Simulation summary

Q: What does HSE06@PBE give for ordered Sr0.5Ca0.5F2 [P4/mmm, #123]?
A: The calculated band gap is 9.16 eV.

Task: estimate the GGA-PBEsol result for IrNiGe [P63/mmc, #194].
Answer: volume 13.2 Å³/atom

Q: What does GW (G0W0@PBE) give for ordered AlAs0.25P0.75 [P-43m, #215]?
A: The calculated band gap is 1.92 eV.

Task: estimate the GGA-PBEsol result for 2H-AlP.
Answer: elastic constant C13 45.93 GPa, elastic constant C33 171.9 GPa, elastic constant C44 35.92 GPa, Poisson's ratio (Hill average) 0.283, Vickers hardness (empirical estimate) 6.655 GPa and longitudinal speed of sound in a polycrystal 7.872 km/s
As measured, AlP (zincblende, F-43m) has a Knoop hardness of 500 kgf/mm² (300 K).

Task: estimate the PBE0@PBE result for h-BN (ε_[1-100] = -1.5%, uniaxial).
Answer: calculated band gap 5.60 eV
In the lab, unstrained BN (hexagonal, P63/mmc) shows a band gap of 5.95 eV.

Q: What does r²SCAN give for a sheet of HgGaSSe (under an in-plane biaxial strain of +1%) (remark: doubtful)?
A: The work function is 6.21 eV.

Task: estimate the SevenNet-l3i5 (machine-learned potential) result for Li2BiNbS6 [R-3].
Answer: shear modulus (Hill average) 12.39 GPa, Young's modulus (Hill average) 31.24 GPa, elastic constant C11 34.04 GPa, elastic constant C12 10.08 GPa, elastic constant C13 17.88 GPa and elastic constant C33 38.52 GPa

Task: estimate the GGA-PBEsol result for BaBeSe2 [P3m1] (remark: without LO-TO splitting).
Answer: highest zone-center phonon 498 cm-1

Q: What does MACE-MPA-0+D3(BJ) (machine-learned potential) give for HfSn3S8 [C2/m, #12] (biaxially strained by +1.5% in the (100) plane)?
A: The volume is 22.4 Å³/atom.

Task: estimate the PET-OMat-S (machine-learned potential) result for CoCu3AgCd3 [P4mm, #99] (remark: not the ground state).
Answer: formation energy 0.15 eV/atom

Task: estimate the PBE0@PBE result for GeSi2N4 [Imma, #74] (ε_[100] = +1.2%, uniaxial).
Answer: calculated band gap 3.80 eV

Task: estimate the DFT-LDA result for Li2CuBi [Fm-3m, #225].
Answer: volume 15.7 Å³/atom